DFT results

When tetragonal Cs2SnCdCl6 (cesium tin cadmium chloride) (No. 123) (cell parameters taken from Cs2SnGeCl6) is calculated with PBEsol, the lowest optical phonon at the zone centre (negative if imaginary) is 30.65 cm⁻¹.
When hexagonal Be (No. 194) (+1.6% (0001) biaxial strain) is calculated with PET-MAD-S 1.6 (machine-learned potential), the lowest optical phonon at the zone centre (negative if imaginary) is 459.8 cm⁻¹.
When wurtzite CdS (P63mc) (-0.8% biaxial strain in the (0001) plane) is calculated with LDA, the lowest optical phonon at the zone centre (negative if imaginary) is 40.05 cm⁻¹.
We ran PBEsol on orthorhombic Al4SnSiO10 (No. 38) and found that its lowest optical phonon at the zone centre (negative if imaginary) is 144.5 cm⁻¹.